Simulation summary

NiWO4 (nickel tungsten oxide) (space group P2/c), +1.5% biaxial strain parallel to (010)
functional: HSE06
remark: not the ground state
min. optical phonon freq. at Γ (imag. as negative): 91.09 cm-1

CdSbCl (space group P2_1/m)
functional: PET-OMAD-S+D3(BJ) (machine-learned potential)
E_form: -0.50 eV/atom

MgCdZnS3 (space group P3m1), -3.6% biaxial strain in the (0001) plane
functional: MACE-MPA-0 (machine-learned potential)
V/N: 22.1 Å³/atom

double perovskite MgBa2TeO6
functional: PBEsol
remark: doubtful
orientationally averaged effective hole mass (harmonic average): 1.190 m_0

GeTaSi2C3Sn (space group Cm)
functional: HSE12s
density of states within about 0.2 eV of the Fermi energy: 0.287 states/eV per atom

InAg8Au2Sb (space group C2/m)
functional: r2SCAN
theoretical density: 11.28 g cm⁻³
average nearest-neighbor distance: 2.906 Å
lattice angle β of the conventional cell: 107.7 °
average distance d_avg from In to the 12 nearest atoms: 2.977 Å
average distance d_avg from Sb to the 12 nearest atoms: 2.990 Å

Zn2YSnN (space group P4/mmm), on the lattice of Mg2YSnN
functional: vdW-DF3-opt1
density of states within about 0.2 eV of the Fermi energy: 0.186 states/eV per atom

Ti2HfMg3N6 (space group C2/m)
functional: LDA
remark: doubtful: it includes the strain energy of another functional's geometry
E_form: -1.73 eV/atom

chalcopyrite zinc silicon diarsenide, at a pressure of 2 GPa
functional: PBEsol
min. optical phonon freq. at Γ (imag. as negative): 68.99 cm-1

α-silver gallate
functional: AM05
calculated band gap Eg: 0.70 eV
expt.: band gap 2.4 eV (α)

Mg3ZnS4 (space group R-3m)
functional: LDA
E_form: -1.30 eV/atom

BaCF (space group C2/m)
functional: LDA
calculated band gap Eg: 3.10 eV